First-principles data

1. tantalum niobium antimonide (TaNb3Sb4) (Fdd2): PBE volume per atom 21 Å^3/atom
2. bismuth iridium aluminum oxide (Bi2IrAlO6) (P4/mmm): r²SCAN volume per atom 12 Å^3/atom
3. V6PN2 (P312): PW91 volume per atom 12 Å^3/atom
4. intermetallic Y2CoAl8 (P4/mmm): PBE volume per atom 18 Å^3/atom